CaYPt4Sn2 (P-6m2), (11-20) surface, 4.5 Å film / HSE06 (remark: doubtful: it includes the strain energy of another functional's geometry) / surface energy 1.15 J/m^2
MgZrPdZn(110) (F-43m, #216), slab thickness = 9.2 Å / PET-OMat-S (machine-learned potential) / surface energy 1.30 J/m^2
PdNi5(10-10) (P-3m1, #164), slab thickness = 8.8 Å / vdW-DF2 (remark: doubtful: it includes the strain energy of another functional's geometry) / surface energy 1.44 J/m^2
MgCd3STe3 (P3m1), (11-20) surface, 6.7 Å film / mBEEF (remark: doubtful: it includes the strain energy of another functional's geometry) / surface energy 0.22 J/m^2
AuCu4(110) (I4/m, #87), slab thickness = 12.4 Å / r2SCAN+SOC (remark: doubtful: it includes the strain energy of another functional's geometry) / surface energy 1.72 J/m^2; vs lab value: Cu0.8Au0.2 (alloy): mean surface energy = 1.16 J/m² (1123 K)
YFeAl4 (Pmma), (001) surface, 20.0 Å film / r2SCAN+rVV10 (remark: doubtful: it includes the strain energy of another functional's geometry) / surface energy 1.64 J/m^2
CuZrF6(001) (C2/m, #12), slab thickness = 12.4 Å / r²SCAN / surface energy 0.21 J/m^2
ZrTi2GeO8 (Cmm2), (100) surface, 9.7 Å film / HISS (remark: doubtful: it includes the strain energy of another functional's geometry) / surface energy 0.99 J/m^2
Ru3Co2Ni2(010) (Cm, #8), slab thickness = 5.1 Å / BEEF-vdW (remark: doubtful: it includes the strain energy of another functional's geometry) / surface energy 2.55 J/m^2
LiSrP(11-20) (P63/mmc, #194), slab thickness = 8.7 Å / HSE06 / surface energy 0.90 J/m^2
ordered Cs0.2Rb0.8F(100) (C2/m, #12), slab thickness = 11.6 Å / optPBE-vdW (remark: doubtful: it includes the strain energy of another functional's geometry) / surface energy 0.58 J/m^2
SrRh2Zn(10-10) (R-3m, #166), slab thickness = 7.6 Å / vdW-DF2 (remark: doubtful: it includes the strain energy of another functional's geometry) / surface energy 1.13 J/m^2